Computed values

formula, symmetry, case, functional, ⟨dNN⟩ [Å], slab thickness d between the centres of the outermost atoms [Å], shortest nearest-neighbor distance [Å]
Mg2NiSi, P63/mmc, "(11-20) facet, 8.2 Å thick film", r2SCAN, 2.500, 6.697, 2.222